Calculated properties

1. monoclinic HfO₂ (space group P2₁/c, #14), Nb_Hf–C_O center, charge -2, spin 1/2, on the O site with 4 Hf at a mean 2.20 Å, about C1 symmetry, nucleus: Nb with 1 C at 1.99 Å and 6 O at 2.10 to 2.36 Å, part of the defect and with the most spin: HSE06 hybrid DFT (remark: transition-metal guests' couplings missed their lab check; much of the isotropic part may be the PAW potential's error; the PAW potential put a test molecule's isotropic part far off; the orbital term is left out, and may be large) A_iso(⁹³Nb) -310 MHz
2. monoclinic ZrO₂ (space group P2₁/c, #14), Nb_Zr–La_Zr center, charge -1, spin 1/2, about C1 symmetry, nucleus: Nb with 7 O at 1.98 to 2.29 Å, part of the defect and with the most spin: r²SCAN on HSE06 geometries (remark: transition-metal guests' couplings missed their lab check; much of the isotropic part may be the PAW potential's error; the PAW potential put a test molecule's isotropic part far off; the orbital term is left out, and may be large; in a test radical the isotropic part was over 25% off the all-electron value) A_iso(⁹³Nb) -265 MHz